DFT results

RPBE//rev-vdW-DF2 predicts that the elementary step CH3OH* + * → CH2OH* + H* on Ru(0001) (remark: not checked against measurements) has a ΔE_rxn (species adsorbed separately) of 0.07 eV.